Simulation summary

* SiO₂(101) (α-cristobalite, 4.9 single silanols/nm²), band of the symmetric Ga-C stretch of CH3 bonded to Ga (one mode per cell) at the reacting site after the step Hf-O-H* + GaMe3 → Hf-O-GaMe2* + CH4 (earlier: HfCl4 binds at O-H and loses Cl as HCl, then H2O replaces the grafted group's Cl with OH, releasing HCl (three times)), slab model with a cell area of 1.6 nm²: DFT-PBEsol (remark: such values missed their lab check in r2SCAN+rVV10; the product may have lower forms) harmonic wavenumber 535 cm⁻¹